Calculated properties

Formula & Space group & System & Method & Remark & RPBE dissociative adsorption energy of N$_{2}$ (adjacent fragments) [eV] \\
\hline
orthorhombic triiron boride & - & (0 1 1) facet & RPBE & on (011), next to B and Fe & 0.19 \\
IrOs$_{2}$FeMn$_{2}$ & Pmma & (1 0 0) facet & RPBE & on (100), next to Fe, Ir, Mn and Os & -1.20 \\
SnPt$_{3}$Sc$_{4}$ & P4/mmm & (1 0 0) facet & RPBE & on the Sc2PtSn side of (100), next to Pt, Sc and Sn & -1.35 \\
Zn$_{3}$Ni$_{2}$Y & P6/mmm & (30$\bar{3}$1) facet & RPBE & on (30−31), next to Ni, Y and Zn & -0.99 \\
ZnMg$_{4}$Ca & P$\bar{6}$m2 & (10$\bar{1}$0) facet & RPBE & on the CaMg side of (10−10), next to Ca, Mg and Zn & -1.12 \\
Fe$_{7}$Mn$_{2}$Si$_{3}$ & P$\bar{3}$m1 & (11$\bar{2}$0) facet & RPBE & on (11−20), next to Fe, Mn and Si & -0.60 \\